Simulation summary

compound  space group  system  method  remark  average nearest-neighbor distance [Å]  separation of the film's two opposite outermost atomic planes [Å]  minimum interatomic distance [Å]
orthorhombic HfWO4  Cmmm  (010) surface, 10.4 Å film  r2SCAN  -  1.981  9.399  1.879
cubic NaBiSe2  Fd-3m  (001) surface, 15.1 Å film  PBE  -  2.903  12.12  2.759
hexagonal CoFe  P-6m2  (11-20) surface, 6.1 Å film  PBE  doubtful  2.349  4.728  2.313
ferroelectric LiTaO3  R3c  (11-20) surface, 7.6 Å film  LDA  -  1.888  7.426  1.786
monoclinic AlGaAs2  Cm  (010) surface, 9.9 Å film  LDA  -  2.418  8.360  2.386
HfO2  P42/nmc  (100) surface, 16.0 Å film  PBEsol  -  2.035  14.61  1.997
tetragonal HgTeWO6  P-421m  (100) surface, 8.0 Å film  PBE  -  1.873  7.745  1.740
orthorhombic TiTaN  Cmmm  (100) surface, 10.5 Å film  PBE  -  2.087  9.605  2.005
Li2VO2F  C2/m  (110) surface, 7.9 Å film  r2SCAN  -  1.910  7.340  1.791
rhombohedral CoPt2NiSi2  R3m  (11-20) surface, 5.8 Å film  PBE  -  2.296  3.849  2.247
InAl2As3  P3m1  (11-20) surface, 6.2 Å film  PBEsol  -  2.476  4.871  2.429
TiMo3C2N2  P-3m1  (11-20) surface, 7.1 Å film  LDA  -  2.054  5.480  1.984
monoclinic GeSiO4  C2/m  (100) surface, 8.7 Å film  PBEsol  -  1.781  7.519  1.680
tetragonal InBi  P4/nmm  (100) surface, 4.9 Å film  PBEsol  -  3.162  2.637  3.162
ScAg2  I4/mmm  (001) surface, 17.9 Å film  PBE  -  2.932  16.56  2.923
MoGaAs  I4mm  (100) surface, 8.2 Å film  PBEsol  -  2.606  6.942  2.537